First-principles data

1. a-InGaZnO (In:Ga:Zn = 2:3:1), 11 non-hydroxyl O atoms (those within 4 Å of the defect) at interstitial H (charge +1; as a hydroxyl; nearest metals Ga at 2.4 Å, Ga at 2.7 Å, Ga at 2.7 Å, Ga at 3.4 Å and In at 3.5 Å): DFT (r2SCAN) (remark: not checked against measurements; a learned potential made the glass; without the cell's charged background, about 0.2 eV higher per unit of positive charge) mean O 1s binding energy shift in the initial-state approximation, relative to the same atoms without the defect 0.13 eV
2. near-interface Ga vacancy, Al$_{2}$O$_{3}$ on (110) In$_{0.5}$Ga$_{0.5}$As, interface 2 (lower In$_{0.5}$Ga$_{0.5}$As (110) vs Al$_{2}$O$_{3}$), 9.1 Å into In$_{0.5}$Ga$_{0.5}$As, site with 4 As bonds: hybrid DFT (HSE06) (remark: one site in one model; the defect moves or rebonds away from this site; this method missed its lab check) isotropic Ga-69 hyperfine coupling constant of the atom with the largest spin density, charge state 0 1625.3 MHz
3. Si(111):H, reaction GeH3SiH3(g) + H* → SiH3* + GeH4(g) (exchange with a surface group; the molecule's Si atom gives one of its own H atoms to the leaving group, and takes the surface's) at a surface Si atom, 1.15 nm² supercell: HSE06-D3(BJ)//r2SCAN+rVV10 with a CCSD(T) cluster correction (remark: not checked against measurements) pre-reaction adsorption energy (negative = energetically favorable) -0.30 eV, E(separated products) − E(separated reactants) -0.26 eV, pre-desorption reaction energy E$_{rxn}$ (vs. separated reactants) -0.48 eV, volatile by-product desorption energy 0.22 eV
4. Cd-substituted rocksalt MgO (8 Cd_Mg per 16-f.u. cell), P1, one SQS, σ$_{ij}$ = 0, pseudocubic frame with a ≤ b ≤ c: DFT (PBEsol) (remark: not checked against measurements) length of lattice vector a 4.485 angstrom, unit-cell dimension b 4.485 angstrom, unit-cell edge length c 4.487 angstrom, V/f.u. 22.57 Å3, max. cell-angle deviation from 90° 0.4 deg
5. decomposition of adsorbed CH$_{2}$CC to adsorbed CH$_{2}$ and adsorbed C2 on Si/Ti-terminated Ti$_{5}$Si$_{3}$(0001): harmonic transition-state theory on optB88-vdW//rev-vdW-DF2 (remark: the same calculation in rev-vdW-DF2 missed its lab check on barriers; the program warned about an electronic state; an adsorbed atom has sunk below the surface) log10 of the reverse reaction rate per site in s⁻¹ at unit coverages and 300 °C -11.4
6. gaseous HfH(vinyl)3, name: hydridotrivinylhafnium: G0W0@ωB97X-D3(BJ)//ωB97X-D3(BJ) (remark: not checked against measurements) E$_{B}$ of occupied level 7 (numbered from the HOMO, degenerate levels grouped) 14.3 eV, E$_{B}$ of occupied level 8 (numbered from the HOMO, degenerate levels grouped) 15.8 eV, E$_{B}$ of occupied level 9 (numbered from the HOMO, degenerate levels grouped) 16.1 eV, E$_{B}$ of occupied level 10 (numbered from the HOMO, degenerate levels grouped) 18.7 eV, E$_{B}$ of occupied level 11 (numbered from the HOMO, degenerate levels grouped) 18.7 eV, E$_{B}$ of occupied level 12 (numbered from the HOMO, degenerate levels grouped) 24.1 eV
7. amorphous In-Ga-Zn oxide (In:Ga:Zn = 3:2:1), In atom (bonded to 5 O; 3.59 Å from the defect) at interstitial H (charge -1; as a hydroxyl; nearest metals Ga at 2.3 Å, In at 2.3 Å, In at 2.6 Å, In at 2.9 Å and Ga at 2.9 Å): HSE06 on r2SCAN geometries (remark: such values missed their lab check, which had only other elements; a learned potential made the glass; it may ionize in a larger cell; metals trap two of the electrons, and in HSE06 such forms are almost never as stable as charge +1) ¹¹⁵In quadrupolar coupling constant C_Q 164 MHz
8. gaseous GaH(NEtMe), name: (ethylmethylamido)hydridogallium: binary-encounter-Bethe (BEB) theory on G0W0 levels//ωB97X-D3(BJ) (remark: not checked against measurements) position of the maximum in the electron ionisation cross-section 72 eV
9. a bilayer of GaSe-type Ga2SSe (S-Ga-Ga-Se from the bottom) on H-MoTe2 in AbA AbbA stacking, sites lettered from the bottom, anions in capitals, strained to a common lattice: rev-vdW-DF2 (remark: not checked against measurements) potential step (top vacuum minus bottom vacuum) 254.0 mV
10. bilayer of GaSe-type In2SeTe (Te-In-In-Se from the bottom) on GaSe-type In2SeTe (Se-In-In-Te from the bottom) sliding from AbbA BaaB to AbbA CbbC stacking, stacking order: bottom → top, anions: uppercase: optB86b-vdW (remark: not checked against measurements) cell parameter a (kept at the isolated-layer value) 4.169 angstrom
11. non-crystalline In-Zn oxide of metal composition In:Zn = 1:2, O atom (of a hydroxyl; neighbours Zn at 2.04 Å (which has 4 O), In at 2.16 Å (6 O), Zn at 2.20 Å (5 O); H at 0.974 Å; 0.97 Å from the defect) at interstitial H (charge +1; as a hydroxyl; nearest metals Zn at 2.4 Å, Zn at 2.5 Å, Zn at 2.5 Å, In at 2.6 Å and Zn at 2.6 Å): LAK with a full core hole on r2SCAN geometries (remark: such values missed their lab check; a learned potential made the glass) ΔE$_{onset}$ (O K-edge XAS, relative to the same atom without the defect) 2.11 eV, shift of the intensity-weighted mean energy of the O K-edge absorption vs. the same atom with the defect absent 0.96 eV
12. gaseous Co(CO)3, name: tricarbonylcobalt: G0W0@ωB97X-D3(BJ)//ωB97X-D3(BJ) (remark: not checked against measurements) E$_{B}$ of occupied level 7 (numbered from the HOMO, degenerate levels grouped) 14.9 eV, E$_{B}$ of occupied level 8 (numbered from the HOMO, degenerate levels grouped) 16.0 eV, E$_{B}$ of occupied level 9 (numbered from the HOMO, degenerate levels grouped) 16.3 eV, E$_{B}$ of occupied level 10 (numbered from the HOMO, degenerate levels grouped) 16.3 eV, E$_{B}$ of occupied level 11 (numbered from the HOMO, degenerate levels grouped) 19.0 eV, E$_{B}$ of occupied level 12 (numbered from the HOMO, degenerate levels grouped) 19.2 eV
13. amorphous In$_{2}$O$_{3}$ (a-In$_{2}$O$_{3}$), O atom (bonded to 4 In; 3.40 Å from the defect) at an O vacancy (charge +2; the missing O was bonded to 4 In; nearest metals In at 2.4 Å, In at 2.4 Å, In at 2.4 Å, In at 2.5 Å and In at 3.1 Å): DFT (r2SCAN) (remark: such values missed their lab check; a learned potential made the glass) ¹⁷O NMR quadrupolar coupling parameter C_Q -1.32 MHz, electric-field-gradient (EFG) asymmetry η 0.19
14. Mo$_{3}$Si (Pm-3n), Na dissolved, rich limits from the elemental reference phases or the onset of spontaneous vacancy formation, neglecting secondary compound phases: optB86b-vdW on r2SCAN geometries (remark: not checked against measurements) equilibrium interstitial diffusion activation energy Q in the Mo-rich limit, measured from its lowest-energy site 6.53 eV, equilibrium interstitial diffusion activation energy Q in the Si-rich limit, measured from its lowest-energy site 6.94 eV
15. near-interface O interstitial in the o-HfO$_{2}$(100)/a-SiO$_{2}$ stack, 0.1 Å into the orthorhombic HfO2 from interface 1, bonded to 1 Hf + 1 O at charge +1, bonded to 1 Hf + 1 Si at charge -2: hybrid DFT (HSE06) (remark: one site in one model) total spin moment in charge state -2 0.00 Bohr magnetons, minimum bond length at the O atom (O–Si bond), charge state -2 1.592 angstrom, IAO charge of the O atom, charge state -2 -0.89 e
16. bare α-quartz SiO2(0001), closed by siloxane bridges, Cl atom (in Cl3Hf; bonded to Hf; Cl-Hf 2.30 Å; one of 2 alike) of the adsorbed product of the step HfCl4 → HfCl3* + Cl*, coverage 0.70 per nm²: r2SCAN ΔSCF on r2SCAN+rVV10 geometries (remark: not checked against measurements; the product may have lower forms) Cl 2p3/2 XPS chemical shift referenced to the Cl atom bonded to Hf in the free HfCl$_{4}$ molecule -1.57 eV, initial-state term of ΔE$_{B}$(Cl 2p3/2) relative to Cl attached to Hf in HfCl$_{4}$ gas -0.83 eV, electronic relaxation part of the chlorine 2p3/2 XPS shift, referenced to Cl attached to Hf in HfCl$_{4}$ vapour -0.74 eV